First-principles data

compound  theory  remark  result
HfGe₂ contact to CdS(0001)  r²SCAN with HSE06 band edges  this method failed a lab check: a barrier's change between two contacts on one III–V crystal; this method failed a lab check: a barrier's change between two nitrides or other such compounds on Si or Ge  Schottky barrier to the conduction band -0.45 eV; Schottky barrier to the valence band 2.61 eV
TiO2-terminated cubic perovskite-structured SrTiO₃(001) with a Cu₃Au(111) overlayer  r²SCAN+rVV10 with HSE06 band edges  -  Schottky barrier to the conduction band 0.25 eV
Nd₂Zn₂O₅ gate dielectric on Si  r²SCAN with hybrid band edges  a learned potential made the glass; this method failed its lab check; 4f levels left out  CBO (Nd₂Zn₂O₅ relative to Si) 0.673 eV; VBO (Si relative to Nd₂Zn₂O₅) 2.53 eV
Ti₅Ge₃ contact to InGaP₂(001)  r²SCAN with HSE06 band edges  this method failed a lab check: a barrier's change between two contacts on one III–V crystal; this method failed a lab check: a barrier's change between two nitrides or other such compounds on Si or Ge  Schottky barrier to the conduction band 0.79 eV; Schottky barrier to the valence band 0.94 eV